DFT results

Q: What does GGA-PBEsol give for a neutral Sn vacancy in CrPd6Sn [P4/mmm] (32-atom cell, from the pure elements)?
A: The E$_f$ is 3.40 eV.

Q: What does GGA-PBEsol give for a neutral Ag vacancy (VAg) in Ag2 Ga2 S1 Te3 [C2] (32-site supercell, all Δμ = 0 relative to the elemental phases)?
A: The E$_f$ is 0.58 eV.

Task: estimate the HSE06 hybrid DFT result for a neutral O vacancy (site 2 of 2) in Cd2HfSnO6 [R3] (30-atom cell, from the pure elements) (remark: doubtful: it includes the strain energy of another functional's geometry).
Answer: E$_f$ 4.11 eV

Task: estimate the GGA-PBEsol result for a neutral Rh vacancy (VRh) in Ga5 Rh2 [P$\bar{1}$] (supercell size: 28 atoms, chemical potential limit: Ga-rich).
Answer: E$_f$ 0.39 eV

Q: What does r2SCAN meta-GGA give for neutral antisite Zn on the Cd sublattice (ZnCd) (4-fold site) in Cd3 O8 Sn2 Zn1 [Imm2] (28-site supercell, all Δμ = 0 relative to the elemental phases)?
A: The E$_f$ is -0.43 eV.

Q: What does DFT-LDA give for neutral antisite S on the Mn sublattice (SMn) (site 1 of 2) in Bi2 Mn1 S4 [C2/m] (28-site supercell, all Δμ = 0 relative to the elemental phases) (remark: not the ground state; doubtful: it includes the strain energy of another functional's geometry)?
A: The E$_f$ is 1.00 eV.

Q: What does BEEF-vdW give for a neutral Hg vacancy (VHg) in Cu2 Hg1 S2 Se2 Sn1 [C2] (32-site supercell, all Δμ = 0 relative to the elemental phases) (remark: doubtful: it includes the strain energy of another functional's geometry)?
A: The E$_f$ is 0.34 eV.

Q: What does MACE-MPA-0 (machine-learned potential) give for neutral antisite Ta on the vanadium sublattice (Ta$_\text{V}$) (5-fold site) in Ge6 Ta3 V7 [P$\bar{6}$2m] (32-site supercell, all Δμ = 0 relative to the elemental phases)?
A: The E$_f$ is -0.22 eV.

Task: estimate the PET-OMat-S (machine-learned potential) result for a neutral Ta vacancy (VTa) (site 1 of 2) in C3 Si2 Ta1 [Cm] (36-site supercell, all Δμ = 0 relative to the elemental phases).
Answer: E$_f$ 1.93 eV

Q: What does GGA-PBEsol give for a neutral Rh vacancy (VRh) (site 3 of 3) in Ir2 Rh3 [P$\bar{1}$] (supercell size: 30 atoms, chemical potential limit: Rh-rich) (remark: doubtful: it relaxed to a cell whose proportions differ from the given one's by over 8%)?
A: The E$_f$ is 2.07 eV.

Task: estimate the r²SCAN+rVV10 result for neutral antisite In on the Co sublattice (InCo) in Co1 Cu1 In2 [P6/mmm] (36-site supercell, all Δμ = 0 relative to the elemental phases).
Answer: E$_f$ 1.01 eV

Task: estimate the PET-MAD-S 1.6 (machine-learned potential) result for neutral antisite Si on the C sublattice (SiC) in Au1 C2 Nb4 Si1 [P$\bar{6}$m2] (32-site supercell, all Δμ = 0 relative to the elemental phases).
Answer: E$_f$ 2.72 eV